First-principles data

Crystal	Space group	Case	Functional	Remark	Result
Cu2ZnSiSTe3	Cm, #8	As at the Te position (site 1 of 2), 1/12 substitution	DFT-PBEsol	-	theoretical widest gap near the Fermi level 0.333 eV; theoretical gap between filled and empty levels 0.000 eV
K3Na3AsP2H3	R3, #146	-	DFT-PBEsol	-	mean electron mass 0.24 m_e
CuZnAs	F-43m	(110) surface, 10.1 Å film	PET-OMAD-S (machine-learned potential)	-	surface energy 0.88 J/m2
V5CrPd2	P-4m2, #115	-	SevenNet-l3i5 (machine-learned potential)	-	bulk modulus 193 GPa
Nb2AuC	P63/mmc	-	r2SCAN-L	-	density of states within about 0.4 eV of the Fermi level 0.555 states/eV per atom
Ca3Cu7MgZn	R-3m, #166	-	PET-OMAD-S (machine-learned potential)	-	energy of formation -0.11 eV/atom
In2Al3As4Sb	I-4m2, #119	Sn at the As position (site 2 of 2), 1/12 substitution	DFT (LDA)	doubtful: it includes the strain energy of another functional's geometry	substitution energy 1.74 eV
Nb2W3Si3C8	P3m1, #156	-	HISS+SOC	-	density of states within about 0.4 eV of the Fermi level 0.313 states/eV per atom
Nb2WCrC2	P4mm, #99	neutral Nb on the W site, 24-atom cell, μ_i = μ_i(pure element)	DFT-HSE06	doubtful: it includes the strain energy of another functional's geometry	defect formation energy -0.57 eV
Ca2Ir4InGe3	C222, #21	Ni at the Ir position (site 1 of 3), 1/12 substitution	DFT-r2SCAN	-	substitution energy 0.67 eV
HfSbSe4	C2/m, #12	-	r2SCAN-L	-	density of states within about 0.2 eV of the Fermi level 0.335 states/eV per atom
Sr2Au(001) surface	Pnnm, #58	film 11.2 angstroms in thickness	optB88-vdW	-	density of states within about 0.2 eV of the Fermi level 0.596 states/eV per atom
Ti5NiGa4(110) surface	P4/mmm, #123	film 7.8 angstroms in thickness	DFT (LDA)	doubtful	density of states within about 0.2 eV of the Fermi level 1.101 states/eV per atom
HfTiMo2N2	Pm	neutral Hf-on-Ti antisite, 24-atom cell	DFT-r2SCAN	-	density of states within about 0.4 eV of the Fermi level 0.420 states/eV per atom
Be2Cu4SnGeS8	C2	-	MS2	-	mean electron mass 0.23 m_e
SrTeO4	P2/c	(010) surface, 6.0 Å film	HISS	-	electron affinity 2.44 eV